{"formula": "hydroxylated monoclinic ZrO2(-111) with 4.5×10¹⁴ cm⁻² bridging OH groups", "case": "reaction O-H* + O-Hf(NMe2)3* → (O)2Hf(NMe2)2* + HNMe2 (later ligand exchange; following O-H* + Hf(NMe2)4 → O-Hf(NMe2)3* + HNMe2; the grafted Hf is bonded to two O of the surface), surface cell area 1.33 nm²", "xc": "rev-vdW-DF2//r²SCAN+rVV10", "remark": "r2SCAN+rVV10 missed its lab check on barriers; may be largely strain", "energy barrier [eV]": 1.09, "reverse activation energy from the adsorbed products [eV]": 1.01}
{"formula": "Si(001)-(2×1):H surface, apart from the reacting sites", "case": "reaction GeH4(g) → GeH3* + H* (dissociative adsorption) at the two atoms of one dimer (bare Ge and bare Ge), surface cell area 2.36 nm²", "xc": "HSE06-D3(BJ)//r²SCAN+rVV10", "remark": "r2SCAN+rVV10 missed its lab check on barriers", "energy barrier measured from the adsorbed state [eV]": 0.59, "ΔETS with reactants at infinite separation as reference [eV]": 0.16, "backward reaction barrier [eV]": 2.21, "overall activation energy, largest rise from any state to a later one [eV]": 0.59}
{"formula": "amorphous TiO2 with 4.1 OH/nm²", "case": "reaction C2H3O2* + H2 → AcOH + H* at a full inhibitor layer of acetic acid (bound by AcOH + OH* → C2H3O2* + H2O; 4.1 per nm²), 1.46 nm² surface unit cell", "xc": "r²SCAN+rVV10", "remark": "this method missed its lab check on layers' densities and losses; a higher saddle may lie on the way; one patch of a glass that a learned potential made", "reaction barrier from the adsorbed state [eV]": 1.75, "ΔE‡ relative to the separated reactants [eV]": 1.67}
{"formula": "β-Si3N4(0001) with mixed NH2 (6.0 per nm²) and NH (6.0 per nm²) termination", "case": "reaction N-H* + SiMe3(NEt2) → N-SiMe3* + HNEt2 (first ligand exchange), surface cell area 1.50 nm²", "xc": "rev-vdW-DF2//r²SCAN+rVV10", "remark": "r2SCAN+rVV10 missed its lab check on barriers; a higher saddle may lie on the way", "energy barrier measured from the adsorbed state [eV]": 1.77, "ΔETS with reactants at infinite separation as reference [eV]": 1.22}
{"formula": "adsorbate-free Si(001)-(2×1)", "case": "reaction H2S(g) → SH* + H* (dissociative adsorption) at the two atoms of one dimer (bare Si and bare Si), surface cell area 2.36 nm²", "xc": "HSE06-D3(BJ)//r²SCAN+rVV10", "remark": "r2SCAN+rVV10 missed its lab check on barriers", "energy barrier measured from the adsorbed state [eV]": 0.24, "ΔETS with reactants at infinite separation as reference [eV]": -0.85, "backward reaction barrier [eV]": 1.80}
{"formula": "(101) surface of α-cristobalite SiO2 with 4.9 Q³ silanols per nm²", "case": "reaction O-H* + NbF5 → O-NbF4* + HF (first ligand exchange), 1.63 nm² surface cell", "xc": "rev-vdW-DF2//r²SCAN+rVV10", "remark": "r2SCAN+rVV10 missed its lab check on barriers", "reaction barrier with respect to the adsorbed initial state [eV]": 0.63, "saddle-point energy relative to the reactant asymptote [eV]": -0.43, "reverse activation energy relative to the adsorbed products [eV]": 0.48, "overall kinetic barrier (largest E_later − E_earlier over all pairs of states, counting desorption) [eV]": 1.08}
{"formula": "a-Ta3N5", "case": "reaction Ta-N + H2O → Ta-OH + H-N of one molecule with one Ta-N bond, one bond selected for low TS and product energies, r = 1.93 Å, CN(attacked Ta) = 6 N, CN(leaving N) = 2 Ta, angle at the leaving atom 145°", "xc": "r²SCAN on r²SCAN+rVV10 geometries", "remark": "barely checked against measurements; a learned potential made the glass; other bonds change too; probably about 0.2 eV too low, to judge by coupled cluster on molecules; the search is unsure in glasses with a metal; next to no barrier is left with zero-point energy; the attacked bond doesn't fully break", "barrier height from the molecule's lowest-energy configuration adjacent to the bond [eV]": 0.05}
{"formula": "bare Pt(111)", "case": "reaction MoCp2H2 → MoH(C5H5)2* + H* (MoCp2H2 = bis(cyclopentadienyl)dihydridomolybdenum), 1.07 nm² cell", "xc": "optB88-vdW//r²SCAN+rVV10", "remark": "r2SCAN+rVV10 missed its lab check on barriers; its electronic state is in doubt; the adsorbed molecule has a nearly broken bond", "reaction barrier from the adsorbed state [eV]": 0.82}
{"formula": "Cu2O(100) with 5.6 bridging OH per nm² (a model of copper's native oxide)", "case": "reaction Hf(OtBu)4 → Hf(OtBu)3* + OtBu* (with further changes of bonds; Hf(OtBu)4 = tetrakis(tert-butoxo)hafnium), 1.43 nm² cell", "xc": "HSE06-D3(BJ)//r²SCAN+rVV10", "remark": "r2SCAN+rVV10 missed its lab check on barriers; crowded by its periodic images; includes a rearrangement of the surface", "reaction barrier from the adsorbed state [eV]": 0.66}
{"formula": "clean (100) surface of TiN", "case": "reaction [C4H10O3Si]H* + MoCl5 → [C4H10O3Si]MoCl4* + HCl at a full inhibitor layer of butyltrihydroxysilane (bound by Si(nBu)(OH)3 → SiC4H11O3* + ½ H2; 5.6 per nm²), 1.78 nm² surface unit cell", "xc": "rev-vdW-DF2//r²SCAN+rVV10", "remark": "not checked against measurements; from a constrained structure, not a true saddle; its electronic state is in doubt; the adsorbed precursor is ionized, so this holds only at about one per cell", "reaction barrier from the adsorbed state [eV]": 5.62}
{"formula": "hydrogenated amorphous silicon carbonitride (SiCN:H) with 39% H (modelled as Si36N22C28H54)", "case": "reaction Si-N + H2O → Si-OH + H-N of one molecule with one Si-N bond, at the bond with the lowest transition state found", "xc": "r²SCAN on r²SCAN+rVV10 geometries", "remark": "barely checked against measurements; the glass is a bond-switching model; probably about 0.2 eV too low, to judge by coupled cluster on molecules", "barrier height from the molecule's lowest-energy configuration adjacent to the bond [eV]": 0.82}
{"formula": "bare hexagonal La2O3(0001)", "case": "reaction MoO2Cl2 → MoO2Cl* + Cl* (dissociative adsorption), surface cell area 1.20 nm²", "xc": "RPBE//r²SCAN+rVV10", "remark": "r2SCAN+rVV10 missed its lab check on barriers; a higher saddle may lie on the way; a lower path may exist; the saddle covers only a later part of the step", "energy barrier measured from the adsorbed state [eV]": 0.14, "ΔETS with reactants at infinite separation as reference [eV]": -0.87, "backward reaction barrier [eV]": 0.57, "overall activation energy, largest rise from any state to a later one [eV]": 0.22}
{"formula": "H-terminated GaN(0001)", "case": "reaction H* + H* → H2(g) (recombinative desorption) at two neighbouring top atoms (B-H and Ga-H), three-quarters of the surface atoms H-terminated, A = 1.05 nm² per cell", "xc": "HSE06-D3(BJ)//r²SCAN+rVV10", "remark": "r2SCAN+rVV10 missed its lab check on barriers", "energy barrier [eV]": 2.20, "reverse activation energy from the adsorbed products [eV]": 0.43}
{"formula": "bare W(110)", "case": "reaction Ru(acac)2(CO)2 → Ru(acac)(CO)2* + acac* (Ru(acac)2(CO)2 = bis(acetylacetonato)dicarbonylruthenium), 1.48 nm² cell", "xc": "rev-vdW-DF2//r²SCAN+rVV10", "remark": "r2SCAN+rVV10 missed its lab check on barriers; crowded by its periodic images; the adsorbed molecule has a nearly broken bond; the saddle covers only part of the step", "reaction barrier from the adsorbed state [eV]": -0.02}
{"formula": "Mo (110), bare", "case": "reaction RuCpEt(CO)2 → C9H9O2Ru* + H* (by C-H scission; RuCpEt(CO)2 = dicarbonyl(cyclopentadienyl)(ethyl)ruthenium), 1.12 nm² surface unit cell", "xc": "rev-vdW-DF2//r²SCAN+rVV10", "remark": "r2SCAN+rVV10 missed its lab check on barriers", "reaction barrier from the adsorbed state [eV]": 0.18, "ΔE‡ relative to the separated reactants [eV]": -3.68}
{"formula": "amorphous phosphosilicate with a 1:8 phosphorus-to-silicon atom ratio (represented by Si32P4O74)", "case": "reaction P-O + NH3 → P-NH2 + H-O of one molecule with one P-O bond, mean value for 3 representative bonds", "xc": "r²SCAN+rVV10", "remark": "barely checked against measurements; the glass is a bond-switching model; probably about 0.2 eV too low, to judge by coupled cluster on molecules; at some sites a higher saddle may lie on the way; at some sites the H passes by way of another atom; at some sites it includes the molecule's move from another atom, where it may react more easily", "barrier height from the molecule's lowest-energy configuration adjacent to the bond [eV]": 1.94}
{"formula": "bilayer-stepped 4H-SiC(0001), otherwise H-saturated", "case": "reaction BH2* → BH* + H* (decomposition of an adsorbed fragment; the group's H moves to a surface C atom that is two bonds from its site) at two neighbouring atoms of a step's edge (C-BH2 and bare C), surface cell area 2.62 nm²", "xc": "ωB97M-V//r²SCAN+rVV10 with a CCSD(T) cluster correction", "remark": "r2SCAN+rVV10 missed its lab check on barriers", "energy barrier [eV]": 1.13}
{"formula": "hydroxylated monoclinic HfO2(-111) with 2.3 terminal and 2.3 bridging OH/nm²", "case": "reaction O-Hf(NEt2)3* + H2O → O-Hf(NEt2)2(OH)* + HNEt2 (co-reactant's ligand exchange; following O-H* + Hf(NEt2)4 → O-Hf(NEt2)3* + HNEt2; the grafted Hf is bonded to two O of the surface), surface cell area 1.31 nm²", "xc": "r²SCAN+rVV10", "remark": "this method missed its lab check on barriers; a higher saddle may lie on the way; the barrier may be largely the molecule's release from another site", "energy barrier measured from the adsorbed state [eV]": 1.69, "ΔETS with reactants at infinite separation as reference [eV]": 0.37, "reverse activation energy from the adsorbed products [eV]": 0.78}
{"formula": "amorphous Al2O3 with 7.2 OH/nm²", "case": "reaction O-H* + ZnEt2 → O-ZnEt* + C2H6 (ZnEt2 = diethylzinc), 1.11 nm² surface unit cell", "xc": "HSE06-D3(BJ)//r²SCAN+rVV10", "remark": "r2SCAN+rVV10 missed its lab check on barriers; one patch of a glass that a learned potential made; the slab has a lower form", "reaction barrier from the adsorbed state [eV]": 0.51, "ΔE‡ relative to the separated reactants [eV]": -0.64}
{"formula": "otherwise H-covered GaN(0001)", "case": "reaction AlCH3(g) + NH2* → NH(AlH(CH3))* (insertion in a surface bond) at a surface Ga atom, H on three top atoms in four, a neighbouring Ga bears H, 1.05 nm² cell", "xc": "HSE06-D3(BJ)//r²SCAN+rVV10", "remark": "not checked against measurements; a higher saddle may lie on the way; the surface rearranged as it relaxed", "energy barrier measured from the adsorbed state [eV]": 2.16, "ΔETS with reactants at infinite separation as reference [eV]": -1.75, "backward reaction barrier [eV]": 1.71}
{"formula": "H-terminated Ge(100)-(2×1) with one H per dimer atom", "case": "reaction Ge-H* + ZnEt2 → Ge-ZnEt* + C2H6 (ligand exchange on a hydrogen-ended surface), surface cell area 1.28 nm²", "xc": "RPBE//r²SCAN+rVV10", "remark": "not checked against measurements", "energy barrier measured from the adsorbed state [eV]": 0.98, "ΔETS with reactants at infinite separation as reference [eV]": 1.45, "reverse activation energy from the adsorbed products [eV]": 2.27, "overall kinetic barrier for reaction and desorption (largest cumulative climb between any state and a later one) [eV]": 1.45}
{"formula": "bare Co(0001) facet", "case": "reaction aniline → NHPh* + H* (dissociative adsorption), surface cell area 0.84 nm²", "xc": "RPBE//r²SCAN+rVV10", "remark": "r2SCAN+rVV10 missed its lab check on barriers", "energy barrier measured from the adsorbed state [eV]": 0.84, "ΔETS with reactants at infinite separation as reference [eV]": 1.07, "backward reaction barrier [eV]": 0.44, "overall activation energy, largest rise from any state to a later one [eV]": 1.07}
{"formula": "bare Ru(0001) facet", "case": "reaction Cl* + SiMe3* → SiMe3Cl (ligand's removal by a reducing agent's fragment; following SiMe3Cl → SiMe3* + Cl*; the grafted Si is bonded to three Ru of the surface), surface cell area 1.01 nm²", "xc": "r²SCAN+rVV10", "remark": "not checked against measurements; a higher saddle may lie on the way; a lower path may exist", "energy barrier [eV]": 2.08, "reverse activation energy from the adsorbed products [eV]": 0.62, "overall kinetic barrier for reaction and desorption (largest cumulative climb between any state and a later one) [eV]": 2.32}
{"formula": "HfF4(100)", "case": "ligand transfer F* + GeCl4 → Cl* + GeFCl3, which hands Cl to a top Hf atom (originally bonded to 6 F), 1.52 nm² cell", "xc": "HSE06-D3(BJ)//r²SCAN+rVV10", "remark": "r2SCAN+rVV10 missed its lab check on barriers", "energy barrier from the adsorbed state [eV]": 0.70, "saddle-point energy relative to the separated reactants [eV]": 0.10, "reverse activation energy from the adsorbed products [eV]": 0.42, "overall barrier height with desorption, max(Ej − Ei) for state j after state i [eV]": 0.92}
{"formula": "clean amorphous InGaZnO4 surface", "case": "reaction NH3 → NH2* + H* (dissociative adsorption), 1.16 nm² surface cell", "xc": "HSE06-D3(BJ)//r²SCAN+rVV10", "remark": "r2SCAN+rVV10 missed its lab check on barriers; one patch of a glass that a learned potential made", "reaction barrier with respect to the adsorbed initial state [eV]": 0.81, "saddle-point energy relative to the reactant asymptote [eV]": -0.79, "ΔE‡_rev [eV]": 0.61}
{"formula": "clean m-WO3(001)", "case": "etch step HCl(g) → Cl (on 1 W) + H (on 1 O) (HCl splitting its H-Cl bond, starting over W and O), surface unit cell of 1.08 nm²", "xc": "RPBE//r²SCAN+rVV10", "remark": "not checked against measurements", "energy barrier from the adsorbed state [eV]": 0.13, "saddle-point energy relative to the separated reactants [eV]": 0.20, "backward reaction barrier [eV]": -0.06, "overall energy barrier (largest energy rise from any state to any later state) [eV]": 0.27}
{"formula": "bare Ir(111)", "case": "reaction InMe3 → InMe2* + Me* (dissociative adsorption), 1.02 nm² cell", "xc": "r²SCAN+rVV10", "remark": "this method missed its lab check on barriers; no saddle was found", "Ea from the start of the path [eV]": 0.00}